Calculated properties

[transition-state theory on rev-vdW-DF2//r2SCAN+rVV10 (no better than guessing on published processes)] clean Cu(100) surface versus an a-SiO2 surface with 4.1 OH groups per nm², initial uptake of HfCl4 after the inhibitor aniline (100 Pa; a full layer wherever it stays), precursor partial pressure 10 Pa (remark: this method missed its lab check on sticking probabilities; first steps on ideal surfaces, not a film's selectivity; one patch of a glass that a learned potential made; the limits are for a further step that takes 1 s or no time; the slab has a lower form; this approach missed its lab check on selectivity; uptake on Cu(100) may be too high): lower bound on the uptake rate on Cu(100) relative to that on SiO2 at 150 °C, as log10 = -12.6, lower bound on the uptake rate on Cu(100) relative to that on SiO2 at 250 °C, as log10 = -7.9, lower bound on the uptake rate on Cu(100) relative to that on SiO2 at 350 °C, as log10 = -8.5, orders of magnitude by which uptake on Cu(100) is faster than on SiO2 at 150 °C, upper limit = -8.4, orders of magnitude by which uptake on Cu(100) is faster than on SiO2 at 250 °C, upper limit = 0.4, orders of magnitude by which uptake on Cu(100) is faster than on SiO2 at 350 °C, upper limit = 1.0